Simulation summary

With DFT-r2SCAN, we obtain for monoclinic CsGe$_{8}$H in #11 a shear modulus of 37 GPa and a Young's modulus of 90 GPa.

Calculations on orthorhombic Ta$_{3}$W$_{4}$B$_{2}$ in #65 with DFT-r2SCAN yield a shear modulus of 166 GPa and a Young's modulus of 420 GPa.

With r2SCAN+rVV10, we obtain for rhombohedral KOsO$_{3}$ in #148 a shear modulus of 32 GPa and a Young's modulus of 85 GPa.

Calculations on rhombohedral Tc$_{7}$N in #148 with DFT-r2SCAN yield a shear modulus of 161 GPa and a Young's modulus of 413 GPa.

Calculations on W5Ir2B14 in Pmmn with DFT-r2SCAN yield a shear modulus of 235 GPa and a Young's modulus of 564 GPa.

Calculations on hexagonal WRe$_{9}$Ru$_{2}$Os$_{3}$ in #189 with DFT-r2SCAN yield a shear modulus of 198 GPa and a Young's modulus of 507 GPa.

With r2SCAN+rVV10, we obtain for RuAsSe in P-1 a shear modulus of 101 GPa and a Young's modulus of 249 GPa.

With DFT-r2SCAN, we obtain for cubic MgCu$_{2}$ in #227 a shear modulus of 33 GPa and a Young's modulus of 89 GPa. In experiments on MgCu2 (Fd-3m), the shear modulus is 36 GPa (Voigt average from measured stiffnesses).

With DFT-r2SCAN, we obtain for tetragonal ordered Ge$_{0.5}$Si$_{0.5}$Se$_{2}$ in #82 a shear modulus of 15 GPa and a Young's modulus of 37 GPa.

Calculations on tetragonal Ta$_{2}$W$_{3}$Ge$_{2}$Si$_{8}$ in #129 with r2SCAN+rVV10 yield a shear modulus of 182 GPa and a Young's modulus of 425 GPa.

With DFT-r2SCAN, we obtain for Cs4SnO4 in P21/c a shear modulus of 9 GPa and a Young's modulus of 25 GPa.

Calculations on tetragonal Ta$_{2}$Fe$_{4}$ZnSn in #123 with r2SCAN+rVV10 yield a shear modulus of 96 GPa and a Young's modulus of 240 GPa.